First-principles data

| compound | space group | system | functional | remark | result |
|---|---|---|---|---|---|
| W cluster of 6 atoms on θ-TaN(0001) with the next N layer fully replaced by NH | - | unreacted with the surface | DFT-PBEsol | the same calculation in r2SCAN+rVV10 missed its lab check; a larger cell may hold a lower, longer shape; rests on an intact structure that is metastable against reacting with the surface; an idealized termination | energy of the heaped or upright form less the flat-lying form -5.63 eV |
| one Li atom on substrate-free monolayer 1H-MoSe2 with an isolated O_Se point defect in the top Se sublayer | - | where it lands from above | r2SCAN+rVV10 | the spin state depends on the k-mesh | Hirshfeld atomic spin moment, Li 0.00 μB; net magnetic moment (spin) 1 μB |
| monolayer GaSe on a polar monolayer of α-In2Se3-type Ga2Se3 | - | 1×1 on 1×1 cells, the polar layer strained to fit, the polar layer's dipole towards GaSe, which lies on its fourfold side | optB86b-vdW | not checked against measurements | interlayer binding energy 19.02 meV Å⁻²; perpendicular distance between facing atomic planes of neighbouring layers 3.180 Å; electric potential of the vacuum above relative to the vacuum below 1.114 V |
| HfO2 in the polar orthorhombic Pca2_1 structure with Al replacing 12.5% and Ce replacing 6.25% of the cations, charge-balanced by vacancies on 3.12% of the O sites | - | stress-free, one quasi-random Hf26Al4Ce2O62 cell, uniform polarization reversal with the polar and spacer layers swapping roles | DFT-r2SCAN | not checked against measurements | energy barrier for polarization reversal 21.3 meV per formula unit; energy of the switched state relative to the initial state, with the dopant sites unchanged 10.2 meV per formula unit; switched charge density along c divided by two (Ps) 35.1 μC/cm2 |
| cubic BP | - | chromium-on-boron substitution (Cr_B), neutral, 3 unpaired electrons | PBEsol (partly with r2SCAN force constants) + T-matrix and Boltzmann transport | the same calculation in r2SCAN missed its lab check; leaves out scattering by the defect's spin or reorientation; rough, as its electronic state depends on the k-points; sensitive to a small gap between the defect's levels | phononic thermal conductivity at 300 K with 1 × 10¹⁷ defects per cubic centimeter 485 W/m·K; κL at 300 K with 1 × 10¹⁸ defects/cm³ 435 W/m·K; phonon thermal conductivity at 300 K and a defect density of 1 × 10¹⁹ cm⁻³ 267 W/m·K; κph (T = 300 K, N_def = 1 × 10²⁰ cm⁻³) 89.4 W/m·K |
| decomposition of adsorbed Ir(acac)2 to adsorbed Ir(CH3C(O)CC(CH3)O)(acac) and adsorbed atomic hydrogen on Ir(111) | - | acac: acetylacetonate | harmonic transition-state theory on optB88-vdW//rev-vdW-DF2 | the same calculation in rev-vdW-DF2 missed its lab check on barriers | decadic logarithm of the forward rate coefficient in s⁻¹ at 200 °C 5.0; decadic logarithm of the forward rate coefficient in s⁻¹ at 300 °C 6.2; decadic logarithm of the forward rate coefficient in s⁻¹ at 400 °C 7.1; common logarithm of the rate constant of the back reaction in s⁻¹ per site, at 300 °C and unit coverages 0.7 |
| bare ruthenium(0001) | - | reaction [C2H2N3]H* + Hf(NMe2)4 → [C2H2N3]Hf(NMe2)3* + HNMe2 (Hf(NMe2)4 = tetrakis(dimethylamido)hafnium) at a full inhibitor layer of 1,2,4-triazole (bound by triazole → C2H3N3*; 3.8 per nm²), 1.57 nm² cell | r2SCAN+rVV10 | - | Bader net atomic charge of the reacting H at the saddle point 0.48 e; Bader net atomic charge of the reacting Hf at the saddle point 2.48 e |
| β-Si3N4(0001) with surface densities of 6.0 NH2/nm² and 6.0 NH/nm² | - | etch step (*N)2SiF2 + H2O(g) → (*N)SiF2(OH) + *NH (H2O breaking the Si-N back bond; once the site has reacted with 1 HF; the site also has a dative bond to *NH2), 1.50 nm² cell | r2SCAN+rVV10 | - | zero-point correction to the activation barrier from the adsorbed state -0.06 eV; ZPE correction to the transition-state energy (vs. separated reactants) 0.04 eV; ZPE correction to the adsorption energy before reaction 0.1 eV; change in zero-point energy from the separated reactants to the product 0.12 eV |
| zinc-blende Al0.67Sc0.33N co-doped with 2.08% Ti on the cation sublattice and 2.08% C on the anion sublattice | - | stress-free, one quasi-random Al31Sc16TiCN47 cell | r2SCAN+rVV10 | not checked against measurements | relative energy with respect to the wurtzite phase 107.8 meV per formula unit |
| amorphous ternary oxide containing indium and zinc in a mole ratio of 1 to 3 | - | O atom (bonded to 3 In and 1 Zn; 3.63 Å from the defect) at an O vacancy holding one H (charge +1; as H on metal; the missing O was bonded to 1 In and 3 Zn; nearest metals Zn at 2.0 Å, Zn at 2.0 Å, In at 2.4 Å, Zn at 2.4 Å and Zn at 3.2 Å) | HSE06 on r2SCAN geometries | such values missed their lab check; a learned potential made the glass | ¹⁷O QCC (C_Q) 3.25 MHz |
| non-crystalline InGaZnO4 formed by cooling at 270 kelvin per picosecond | - | Ga atom (bonded to 5 O; 3.49 Å from the defect) at interstitial H (charge -1; as H on metal; nearest metals Ga at 1.6 Å, Zn at 3.0 Å, In at 3.0 Å, Zn at 3.1 Å and Ga at 3.2 Å) | LAK on r2SCAN geometries | such values missed their lab check; a learned potential made the glass; usually not the lowest form at this charge; includes a lasting rearrangement of the glass | quadrupole interaction constant C_Q of the ⁷¹Ga nucleus -10.1 MHz |
| α-Al2O3 | - | cadmium-on-aluminum substitution (Cd_Al), charge -1, no free-carrier scattering, 1e20 defects/cm³ | HSE06 (partly with r2SCAN force constants) + T-matrix and Boltzmann transport | the same calculation in r2SCAN missed its lab check on dopants that give free carriers; the defect's scattering is probably a little low; may not be converged in the phonon mesh | κL (⊥ c, 300 K) 26.4 W/m·K; lattice contribution to the thermal conductivity in the c direction at 300 K 27.5 W/m·K |
| In1 P1 | - | arsenic-on-phosphorus substitution (As_P), neutral, 1e20 defects/cm³ | r2SCAN + T-matrix and Boltzmann transport | this method missed its lab check | LTC at 300 K with a 20 nm boundary MFP 4.65 W/m·K; LTC at 300 K with a 100 nm boundary MFP 11.8 W/m·K; LTC at 300 K with a 1000 nm boundary MFP 26.5 W/m·K |
| fluorinated beta-Ga2O3(010), 11.6 F/nm² | - | ligand transfer F* + SiHCl(CH3)2 → Cl* + SiHF(CH3)2, which hands Cl to a top Ga atom (originally bonded to 3 F and 2 O), 1.37 nm² cell | HSE06-D3(BJ)//r2SCAN+rVV10 | r2SCAN+rVV10 missed its lab check on barriers; the surface is metastable, as it has a lower form | forward activation barrier starting from the adsorbed reactant 0.64 eV; ΔETS (relative to the separated reactants) -0.42 eV; Ea,rev (from the adsorbed products) 0.09 eV |
| bare molybdenum(110) versus amorphous HfO2, OH coverage 6.7 nm⁻² | - | initial uptake of tetrakis(dimethylamido)hafnium after the inhibitor 3-hexyne (100 Pa; a full layer wherever it stays), precursor at 10 Pa | transition-state theory on rev-vdW-DF2//r2SCAN+rVV10 (no better than guessing on published processes) | this method missed its lab check on sticking probabilities; first steps on ideal surfaces, not a film's selectivity; one patch of a glass that a learned potential made; this approach missed its lab check on selectivity; uptake on Mo(110) is rough | log10 uptake rate on Mo(110) minus log10 uptake rate on HfO2 at 150 °C -30.2; log10 uptake rate on Mo(110) minus log10 uptake rate on HfO2 at 250 °C -26.3; log10 uptake rate on Mo(110) minus log10 uptake rate on HfO2 at 350 °C -23.5 |
| Al | Fm-3m | W-O pair (W on Al's site and interstitial O), 108-site supercell, 2.18 Å apart, sharing no host neighbours, O beside 3 Al | RPBE on rescaled r2SCAN geometries | not checked against measurements; takes r2SCAN's k-mesh correction, which is too large for this functional | binding energy of the complex (positive if association is favoured) -0.692 eV |